Computed values

Formula & Space group & System & lab value & Theory & Remark & Result \\
\hline
hexagonal mercury monoxide & - & $\mathrm{Co_{Hg}}$, dopant: Co, 8.33% & undoped HgO (Pnma): band gap 2.15 eV (300 K) & HSE06 & doubtful & calculated maximum bandgap in the neighbourhood of the Fermi energy 1.492 eV \\
AlScGa$_4$Y$_2$N$_8$ & Amm2 & - & - & PET-OMAD-S (machine-learned potential) & - & Voigt–Reuss–Hill shear modulus 57.32 GPa; VRH Young's modulus 152.3 GPa; ω$_{max}$(Γ) of the simulation cell 686.2 cm^-1; polycrystalline Poisson's ratio ν (Hill average) 0.328; longitudinal wave speed c$_L$ in a polycrystal 6.625 km/s; transverse sound velocity v$_t$ of the polycrystalline aggregate 3.350 km/s \\
intermetallic Ti$_3$Nb$_2$Al$_2$ & R$\bar{3}$m & (0001)-oriented surface, 13.3 Å thick film & - & PBEsol & - & D(E) averaged from about 0.2 eV below to about 0.2 eV above E$_F$ 1.185 states/eV per atom \\
intermetallic VMn$_2$Zn & P4/mmm & - & - & PBEsol+DMFT & - & largest local d moment surviving at long times in the paramagnet 1.313 μ_B; largest unscreened (instantaneous) d-shell local moment 2.340 μ_B; quasiparticle mass renormalization 2.564 \\